First-principles data

Compound & Symmetry & Case & Functional & Result \\
\hline
B$_{6}$Be$_{12}$Si & P1, #1 & - & r²SCAN & least plasma energy over polarisations 4.82 eV; ratio of the second-greatest to the greatest of the three principal plasma energies 0.95; share of sunlight that a flat surface absorbs 43 %; transmittance of daylight through a film 10 nm thick 86 %; plasmonic quality −ε1/ε2 at 633 nm 1.67; reflectance at 633 nm 65 % \\
Cu$_{24}$MgAl$_{7}$S$_{32}$ (copper magnesium aluminum sulfide) & P-43m, #215 & wavelength: 555, thickness: 200 & r²SCAN & least plasma energy over polarisations 2.77 eV; ratio of the second-greatest to the greatest of the three principal plasma energies 1; plasmonic quality −ε1/ε2 at 555 nm 0.00; width of the hyperbolic range of photon energy 0.00 eV; contrast of the reflectance between polarisations at 555 nm 0 points \\
Ca2LaNdO4 & Imma & - & r²SCAN & least plasma energy over polarisations 3.60 eV; ratio of the second-greatest to the greatest of the three principal plasma energies 0.94; share of sunlight that a flat surface absorbs 48 %; transmittance of daylight through a film 10 nm thick 77 %; plasmonic quality −ε1/ε2 at 633 nm 0.80; reflectance at 633 nm 46 % \\
AlTiN$_{2}$ (aluminum titanium nitride) & P4/mmm, #123 & - & r2SCAN+rVV10 & least plasma energy over polarisations 5.54 eV; ratio of the second-greatest to the greatest of the three principal plasma energies 1; share of sunlight that a flat surface absorbs 36 %; transmittance of daylight through a film 10 nm thick 91 %; plasmonic quality −ε1/ε2 at 633 nm 3.34; reflectance at 633 nm 70 % \\
ReO2 & Pbcn & wavelength: 1550, thickness: 10 & r²SCAN & least plasma energy over polarisations 2.83 eV; ratio of the second-greatest to the greatest of the three principal plasma energies 0.97; width of the clear window above the lowest plasmon 0.00 eV; reflectance at 1550 nm 47 %; plasmonic quality −ε1/ε2 at 1550 nm 0.59; lightness L* 70 \\
CaN$_{2}$O$_{2}$Y$_{3}$ & R-3m, #166 & - & r²SCAN & least plasma energy over polarisations 1.24 eV; ratio of the second-greatest to the greatest of the three principal plasma energies 1; share of sunlight that a flat surface absorbs 47 %; transmittance of daylight through a film 10 nm thick 94 %; plasmonic quality −ε1/ε2 at 633 nm 1.47; reflectance at 633 nm 56 % \\
CaY3Te3I2 & R3m & - & r2SCAN+rVV10 & least plasma energy over polarisations 0.20 eV; ratio of the second-greatest to the greatest of the three principal plasma energies 1; share of sunlight that a flat surface absorbs 60 %; transmittance of daylight through a film 200 nm thick 5 %; plasmonic quality −ε1/ε2 at 555 nm 0.00; reflectance at 555 nm 16 % \\
N$_{6}$Si$_{2}$Ti$_{3}$ & P-3m1, #164 & - & r²SCAN & least plasma energy over polarisations 0.12 eV; ratio of the second-greatest to the greatest of the three principal plasma energies 1; plasmonic quality −ε1/ε2 at 555 nm 0.00 \\